First-principles data

Within EAM (force field), Fe$_{2}$CoPd$_{3}$Ni$_{2}$ (Pmmm, no. 47) (biaxially strained by +1.5% in the (100) plane) is found to have an energy relative to the unstrained cell of 1.809 meV/atom and a mean in-plane stress, positive in tension of 1.383 GPa.